SiHOC(CH₃)(CHC(CH₃)(O))* → SiOC(CH₃)(CHC(CH₃)(O))* + H* on Mo(110)
functional: RPBE//rev-vdW-DF2
activation energy (Ea) relative to the adsorbed reactant state: 0.38 eV

the reaction SiHOH* → OH* + SiH* on Si-terminated Mo5Si3(110)
functional: optB88-vdW//rev-vdW-DF2
remark: the same calculation in rev-vdW-DF2 missed its lab check
activation energy (Ea) relative to the adsorbed reactant state: 0.90 eV

reaction Ni(acac)* → Ni* + acac* on Ni(111), acac: acetylacetonate
functional: optB88-vdW//rev-vdW-DF2
remark: the same calculation in rev-vdW-DF2 missed its lab check
activation energy (Ea) relative to the adsorbed reactant state: 0.82 eV

reaction cyclo[CCHCHCHCH]* → cyclo[CCCHCHCH]* + H* on Ni/Si-terminated NiSi(111) precovered with 13.0 Si per nm², slab area 1.16 × 10⁻¹⁴ cm² per cell
functional: rev-vdW-DF2
remark: this method missed its lab check on clean surfaces' barriers
activation energy (Ea) relative to the adsorbed reactant state: 1.13 eV
ETS − E(separately adsorbed products): 1.60 eV
ΔΔE_TS (covered − clean, each vs. gas phase): 0.54 eV

cyclo[C(CCH)CCCHCH]* → CHCC(C)CHCHC* on Ir(211)
functional: rev-vdW-DF2
remark: this method missed its lab check
activation energy (Ea) relative to the adsorbed reactant state: 0.90 eV

elementary step RuO(CHD)* → RuO* + CHD* over Ru(101̄5), chd: 1,3-cyclohexadiene
functional: optB88-vdW//rev-vdW-DF2
remark: the same calculation in rev-vdW-DF2 missed its lab check
activation energy (Ea) relative to the adsorbed reactant state: 0.43 eV

elementary step *SiCl₃ → *SiCl₂ + *Cl on tetragonal-phase MoSi₂(110) with mixed Mo/Si termination
functional: optB88-vdW//rev-vdW-DF2
remark: the same calculation in rev-vdW-DF2 missed its lab check
activation energy (Ea) relative to the adsorbed reactant state: 0.01 eV

reaction Pt(CH₃)₂(CO)* → Pt(CH₃)₂* + CO* on Si-terminated PtSi(011) (axes b < a < c)
functional: r2SCAN+rVV10//rev-vdW-DF2
remark: the same calculation in rev-vdW-DF2 missed its lab check
activation energy (Ea) relative to the adsorbed reactant state: 0.38 eV

surface reaction Al(CH₃)F_ads → AlF_ads + CH₃_ads at the Al/Ir-terminated (110) surface of IrAl
functional: RPBE//rev-vdW-DF2
activation energy (Ea) relative to the adsorbed reactant state: 0.89 eV

reaction cyclo[C(CH3)(SiCl2)CHCHCHCH]* → (MeCp)* + SiCl2* on Si-terminated ZrSi2(021) (axes c < a < b)
functional: rev-vdW-DF2
remark: this method missed its lab check
activation energy (Ea) relative to the adsorbed reactant state: 0.72 eV

splitting of chemisorbed CH₃CH₂CH₃ into adsorbed CH₃CH₂CH₂ and a hydrogen adatom on Si-terminated TaSi₂(101̄2)
functional: rev-vdW-DF2
remark: this method missed its lab check
activation energy (Ea) relative to the adsorbed reactant state: 1.25 eV
apparent activation energy relative to the gas-phase reactant: 0.93 eV

reaction Ti(N(CH3)2)* → Ti* + N(CH3)2* on Si/Ti-terminated C54-TiSi2(131) (axes a < b < c)
functional: optB88-vdW//rev-vdW-DF2
remark: the same calculation in rev-vdW-DF2 missed its lab check
activation energy (Ea) relative to the adsorbed reactant state: 1.11 eV

splitting of chemisorbed AlHCl into adsorbed AlH and a chlorine adatom on Al-terminated θ-CuAl₂(001)
functional: RPBE//rev-vdW-DF2
activation energy (Ea) relative to the adsorbed reactant state: 0.55 eV

loss of chlorine from Al(N(CH₃)₂)3Cl* to form Al(N(CH₃)₂)3* and Cl* on aluminum-terminated Al₃Ta(110)
functional: RPBE//rev-vdW-DF2
activation energy (Ea) relative to the adsorbed reactant state: 0.50 eV

reaction W((CH3)3CN)2(N(CH3)2)* → W((CH3)3CN)(N(CH3)2)* + (CH3)3CN* on W(110)
functional: optB88-vdW//rev-vdW-DF2
remark: the same calculation in rev-vdW-DF2 missed its lab check
activation energy (Ea) relative to the adsorbed reactant state: 1.10 eV

transfer of CH₃CH(CH₃)O from adsorbed Al(CH₃CH(CH₃)O)I to the Al-terminated γ-TiAl(110) surface to leave adsorbed AlI
functional: r2SCAN+rVV10//rev-vdW-DF2
remark: the same calculation in rev-vdW-DF2 missed its lab check; the slab's lower magnetic state isn't used
activation energy (Ea) relative to the adsorbed reactant state: 0.76 eV

surface decomposition of WO₂Cl₂* to WOCl₂* + O* on the Si termination of tetragonal-phase WSi₂(112)
functional: optB88-vdW//rev-vdW-DF2
remark: the same calculation in rev-vdW-DF2 missed its lab check; an earlier saddle may be higher; it probably has a faster way to split
activation energy (Ea) relative to the adsorbed reactant state: 1.03 eV
apparent activation energy relative to the gas-phase reactant: -1.95 eV

reaction Mo((CH3)3CNH)((CH3)3CN)(NH2)* → Mo((CH3)3CNH)((CH3)3CN)(NH)* + H* on Mo/N-terminated β-Mo2N(001)
functional: optB88-vdW//rev-vdW-DF2
remark: the same calculation in rev-vdW-DF2 missed its lab check; the program warned about an electronic state
activation energy (Ea) relative to the adsorbed reactant state: 1.18 eV

the reaction N2H4* → NH2NH* + H* on Rh(111) precovered with 1.9 acac per nm², 1.57 nm² cell, acac: acetylacetonate
functional: optB88-vdW//rev-vdW-DF2
remark: the same calculation in rev-vdW-DF2 missed its lab check on clean surfaces' barriers; the barrier may be too high, as the path starts above the reactants' lowest state
activation energy (Ea) relative to the adsorbed reactant state: 1.35 eV
ETS − E(separately adsorbed products): 1.15 eV

SiH₂N(C(CH₃)(NCH₃))(CH₃)* → Me-amd* + SiH₂* on the Si-terminated CoSi₂(111) surface, Me-amd: N,N'-dimethylacetamidinate
functional: RPBE//rev-vdW-DF2
activation energy (Ea) relative to the adsorbed reactant state: 0.87 eV

the reaction SiBr2CH3* → SiBrCH3* + Br* on Si-terminated HfSi(210) (axes b < c < a)
functional: optB88-vdW//rev-vdW-DF2
remark: the same calculation in rev-vdW-DF2 missed its lab check
activation energy (Ea) relative to the adsorbed reactant state: 0.06 eV

Al(N(CH₃)₂)2F(ad) → Al(N(CH₃)₂)F(ad) + N(CH₃)₂(ad) on RhAl(110) (Al/Rh-terminated)
functional: r2SCAN+rVV10//rev-vdW-DF2
remark: the same calculation in rev-vdW-DF2 missed its lab check
activation energy (Ea) relative to the adsorbed reactant state: 0.71 eV
apparent activation energy relative to the gas-phase reactant: -2.26 eV